| Compound | Space group | Method | Remark | Result | lab value |
|---|---|---|---|---|---|
| Fe$_{2}$BaO$_{3}$ | I4$_{1}$/amd | DFT-HSE06 | - | calculated minimum direct band gap 2.15 eV; mass density 5.30 g/cm³; decomposition energy ΔE$_{d}$ (compound minus competing phases) 107 meV/atom | - |
| K5Ag6TbCu2F32 | P2 | DFT-HSE06 | 4f levels left out | calculated minimum direct band gap 3.73 eV | - |
| BeB$_{10}$C$_{4}$ | C2 | DFT-HSE06 | - | calculated minimum direct band gap 2.31 eV | - |
| ZnScInSe4 | P21/m | r²SCAN+rVV10 | - | calculated minimum direct band gap 1.48 eV | - |
| GaLaCa$_{2}$S$_{5}$ | Cmc2$_{1}$ | DFT-r2SCAN | - | calculated minimum direct band gap 2.20 eV | - |
| ilmenite-type MgSiO$_{3}$ | - | DFT-HSE06 | - | calculated minimum direct band gap 8.25 eV | MgSiO3 (enstatite, Pbca): band gap = 8.8 eV (300 K, normal-incidence specular reflectance) |
| Zn$_{2}$Gd$_{2}$O$_{5}$ | Pbcn | DFT-r2SCAN | - | calculated minimum direct band gap 2.67 eV | - |
| FeRbSe$_{2}$ | C2/c | DFT-r2SCAN | - | calculated minimum direct band gap 1.08 eV | - |